Calculated properties

With DFT-PBEsol, we obtain for the (11-20) surface plane of Ag2BiPSr2 (P3m1) (9.3-Å-thick slab) a CBM depth below vacuum of 3.22 eV. With DFT-r2SCAN, we obtain for the (110) surface plane of N3O2Zr8 (C2/m) (16.5-Å-thick slab) a WF of 3.02 eV. Calculations on a (010)-oriented slab of Pt-In compound Pt5In (≈12 Å thick, Pt → Ni substitution at the outermost Pt sites) with DFT-r2SCAN (remark: doubtful) yield a WF of 4.35 eV. Calculations on a cadmium dopant on an indium site (CdIn) in La-Ni-In compound LaNiIn (P31m) (on 1 of 9 sublattice sites) with MACE-MPA-0 (machine-learned potential) yield an energy of substitution of 0.44 eV. With DFT-PBEsol, we obtain for the (100) surface plane of gold indium antimonide (Au3In5Sb) (Imm2) (9.3-Å-thick slab) a γ_surf of 0.62 J/m². Calculations on the Cr-Fe-Co compound Cr3FeCo4 (Fmm2) with DFT-r2SCAN yield a DOS within ~0.4 eV of EF of 0.976 states/eV per atom. Calculations on Mg3Ru2Ga3 (P-62m) with r2SCAN+rVV10 yield a DOS within ~0.4 eV of EF of 0.455 states/eV per atom. Calculations on the (10-10) surface plane of V-Cu compound VCu2 (P6/mmm) (17.9-Å-thick slab) with DFT-r2SCAN yield a γ_surf of 2.63 J/m².